Computed values

Ga5AlP5As (P1) by r²SCAN → calculated widest gap near the Fermi level 0.858 eV, calculated gap between filled and empty levels 0.858 eV
CMo₂ (101̄0) (P3̄1m, #162), slab thickness = 13.5 Å by r²SCAN → density of states within about 0.2 eV of the Fermi level 0.691 states/eV per atom
CsNbTe₄Tl₂ (100) (I4̄2m, #121), slab thickness = 12.3 Å by MACE-MPA-0 (machine-learned potential) → surface energy 0.11 J/m2
CaMgO2, (010) film, about 9 Å thick, with Zn for the outermost Mg by HSE → calculated band gap 3.74 eV